Calculated properties

1. amorphous Hf39Al21La20Ti20 oxide: r2SCAN+rVV10 (remark: a learned potential made the glass; this method failed its lab check; its conductivities tend to be low) Allen-Feldman thermal conductivity at 100 K 0.382 W/(m K), Allen-Feldman thermal conductivity at 150 K 0.542 W/(m K), Allen-Feldman thermal conductivity at 200 K 0.665 W/(m K), Allen-Feldman thermal conductivity at 250 K 0.756 W/(m K), Allen-Feldman thermal conductivity at 400 K 0.905 W/(m K), Allen-Feldman thermal conductivity at 500 K 0.952 W/(m K)